Calculated properties

fergusonite lutetium orthoniobate (space group C2/c) by HSE06 -> average distance from Lu to its 8 nearest neighbors 2.330 angstrom
YLuCr₂O₈ (space group Pmma), (2,2) superlattice by r²SCAN -> average distance from Lu to its 8 nearest neighbors 2.334 angstrom
SrYLuH₈ (space group Pmm2), (2,2) superlattice by r²SCAN -> average distance from Lu to its 8 nearest neighbors 2.168 angstrom
YLuNb₂O₈ (space group P1̄), (2,2) superlattice by HSE06 -> average distance from Lu to its 8 nearest neighbors 2.334 angstrom